DFT results

At the RPBE on rev-vdW-DF2 geometries level, single Ca atom on freestanding 1H-TaS2 monolayer with one S vacancy in the top S layer (remark: not checked against measurements) shows an energy barrier for penetration through the sheet from above, measured from the landing site of 4.15 eV and an energy barrier for penetration through the sheet from below, measured from the landing site of 4.14 eV. At the HSE06+rVV10 on r2SCAN+rVV10 geometries level, an Zn adatom on substrate-free graphene with a 5/7-ring tilt grain boundary of misorientation 21.8° (remark: not checked against measurements) shows an E_b for penetration through the sheet, from the landing site of 7.80 eV. According to RPBE on r2SCAN+rVV10 geometries, lone Pt adatom on a suspended 1H-MoS2 sheet, one layer thick, strained 6% in biaxial tension, with two nearest S vacancies on opposite surfaces (remark: not checked against measurements) has an E_b for penetration through the sheet, from the landing site of 0.00 eV. According to RPBE on r2SCAN+rVV10 geometries, single Li atom on S-deficient freestanding monolayer 1T-HfS2, with a closest pair of S atoms removed from the top and bottom surfaces (remark: not checked against measurements) has an E_b for penetration through the sheet, from the landing site of 2.02 eV.